Calculated properties

PBEsol run on individual Cu adatom on Cu(100) with a 25% monolayer coverage of O (remark: not checked against measurements; the added element's arrangement is assumed) finished: hopping diffusion barrier in the easiest direction = 0.784 eV
PBEsol run on single Cu adatom on one pseudomorphic layer of Au grown on Ru(0001) (remark: not checked against measurements; the added element's arrangement is assumed) finished: hopping diffusion barrier in the easiest direction = 0.104 eV
RPBE run on single Ir adatom on W(110)-(2×1)-O with 0.5 ML of O in threefold hollow sites (remark: the same calculation in r2SCAN+rVV10 missed its lab check on barriers) finished: hopping diffusion barrier in the easiest direction = 1.142 eV, hopping diffusion barrier in the second easiest direction = 2.312 eV
PBEsol run on Mo adatom on Mo(110) (remark: the same calculation in r2SCAN+rVV10 missed its lab check on barriers) finished: hopping diffusion barrier in the easiest direction = 0.595 eV
r2SCAN+rVV10 run on single adatom of Mo on Ta(110) with one quarter of its top-layer sites taken by Pd (remark: not checked against measurements; the added element's arrangement is assumed) finished: hopping diffusion barrier in the easiest direction = 1.161 eV, barrier for exchange with a surface atom = 1.078 eV
PBEsol run on isolated Rh adatom on Ir(100) (remark: the same calculation in r2SCAN+rVV10 missed its lab check on barriers) finished: hopping diffusion barrier in the easiest direction = 1.091 eV, barrier for exchange with a surface atom = 1.186 eV
RPBE run on isolated Cu adatom on Al(100) (remark: the same calculation in r2SCAN+rVV10 missed its lab check on barriers) finished: hopping diffusion barrier in the easiest direction = 0.894 eV, barrier for exchange with a surface atom = 0.351 eV
RPBE run on Co adatom on Co(0001) (remark: the same calculation in r2SCAN+rVV10 missed its lab check on barriers) finished: hopping diffusion barrier in the easiest direction = 0.129 eV